Task: estimate the PBE result for GaScO$_3$ (space group C2/m, no. 12).
Answer: Hill shear modulus 64.66 GPa and modulus of elasticity (Hill average) 168.6 GPa

Task: estimate the PET-MAD-S 1.6+D3(BJ) (machine-learned potential) result for Ga3Se2S (space group Cm).
Answer: Hill shear modulus 20.01 GPa and modulus of elasticity (Hill average) 50.25 GPa

Task: estimate the MACE-MPA-0 (machine-learned potential) result for CdMgGa$_2$In$_2$O$_8$ (space group Cm, no. 8).
Answer: Hill shear modulus 46.36 GPa, modulus of elasticity (Hill average) 125.1 GPa, frequency of the highest optical mode at Γ in the computed cell 592.2 1/cm, excess enthalpy over a mechanical mixture of R3m InGaCdO$_4$ and R3m InGaMgO$_4$ 7.538 meV atom⁻¹, Voigt-Reuss-Hill Poisson ratio ν$_{VRH}$ 0.349 and polycrystalline P-wave velocity 5.819 km/s

Q: What does PBEsol give for Ga$_2$In$_2$P$_2$SbAs (space group Pm, no. 6)?
A: The Hill shear modulus is 32.51 GPa, the modulus of elasticity (Hill average) is 83.05 GPa, the frequency of the highest optical mode at Γ in the computed cell is 351.9 1/cm, the excess enthalpy over a mechanical mixture of Pmc21 InGaPSb and Pmc21 InGaPAs is 11.09 meV atom⁻¹, the Voigt-Reuss-Hill Poisson ratio ν$_{VRH}$ is 0.277 and the estimated Vickers hardness (empirical correlation) is 4.909 GPa.

Q: What does PET-OMat-S (machine-learned potential) give for HfTi$_2$CN$_2$ (space group Imm2, no. 44)?
A: The Hill shear modulus is 162.5 GPa, the modulus of elasticity (Hill average) is 401.1 GPa, the Voigt-Reuss-Hill Poisson ratio ν$_{VRH}$ is 0.234, the polycrystalline P-wave velocity is 7.559 km/s, the transverse elastic wave velocity in the polycrystal is 4.455 km/s and the elastic Debye temperature θ$_D$ is 668.6 K.

Task: estimate the PET-OMAD-S (machine-learned potential) result for TiZr$_2$HfN$_4$ (space group P2/m, no. 10).
Answer: Hill shear modulus 137.0 GPa, modulus of elasticity (Hill average) 346.9 GPa and Voigt-Reuss-Hill Poisson ratio ν$_{VRH}$ 0.266

Q: What does PBEsol give for zinc-blende CdTe (space group F-43m)?
A: The Hill shear modulus is 13.89 GPa, the modulus of elasticity (Hill average) is 37.48 GPa, the elastic stiffness constant C$_{11}$ is 52.59 GPa, the elastic stiffness constant C$_{12}$ is 35.91 GPa, the elastic stiffness constant C$_{44}$ is 19.55 GPa and the Voigt-Reuss-Hill Poisson ratio ν$_{VRH}$ is 0.349.
As measured, it has a shear modulus of 14.2 GPa, a Young's modulus of 38.4 GPa, a C11 of 53.5 GPa (300 K), a C12 of 36.81 GPa (zincblende, 298 K), a C44 of 20.61 GPa (zinc blende, 77 K) and a Poisson's ratio of 0.41 (zincblende).

Task: estimate the PBEsol result for In$_3$AlSb$_3$As (space group R3m, no. 160).
Answer: Hill shear modulus 22.22 GPa, modulus of elasticity (Hill average) 57.53 GPa, frequency of the highest optical mode at Γ in the computed cell 303.6 1/cm, excess enthalpy over a mechanical mixture of P$\bar{4}$3m AlIn$_3$As$_4$ and P$\bar{4}$3m AlIn$_3$Sb$_4$ 16.31 meV atom⁻¹, Voigt-Reuss-Hill Poisson ratio ν$_{VRH}$ 0.295 and estimated Vickers hardness (empirical correlation) 3.355 GPa

Q: What does PET-OMAD-S (machine-learned potential) give for NbTaC$_2$ (space group P4/mmm, no. 123)?
A: The Hill shear modulus is 142.4 GPa, the modulus of elasticity (Hill average) is 367.1 GPa, the elastic stiffness constant C$_{11}$ is 471.3 GPa, the elastic stiffness constant C$_{12}$ is 264.6 GPa, the elastic stiffness constant C$_{13}$ is 132.9 GPa and the elastic stiffness constant C$_{33}$ is 602.9 GPa.

Task: estimate the MACE-MPA-0 (machine-learned potential) result for ZnSc2O4 (space group R3m).
Answer: Hill shear modulus 57.02 GPa, modulus of elasticity (Hill average) 151.9 GPa, elastic stiffness constant C$_{11}$ 248.0 GPa, elastic stiffness constant C$_{12}$ 113.0 GPa, elastic stiffness constant C$_{13}$ 104.9 GPa and elastic stiffness constant C$_{33}$ 220.6 GPa

Q: What does PET-OMat-S (machine-learned potential) give for InCo$_2$Sb (space group P2$_1$, no. 4)?
A: The Hill shear modulus is 44.17 GPa, the modulus of elasticity (Hill average) is 117.1 GPa, the Voigt-Reuss-Hill Poisson ratio ν$_{VRH}$ is 0.326, the polycrystalline P-wave velocity is 4.292 km/s, the transverse elastic wave velocity in the polycrystal is 2.182 km/s and the elastic Debye temperature θ$_D$ is 289.8 K.

Q: What does MACE-MPA-0 (machine-learned potential) give for SmScCo4 (space group F-43m, no. 216)?
A: The Hill shear modulus is 25.52 GPa, the modulus of elasticity (Hill average) is 71.43 GPa, the elastic stiffness constant C$_{11}$ is 140.6 GPa, the elastic stiffness constant C$_{12}$ is 107.1 GPa, the elastic stiffness constant C$_{44}$ is 33.87 GPa and the frequency of the highest optical mode at Γ in the computed cell is 240.5 1/cm.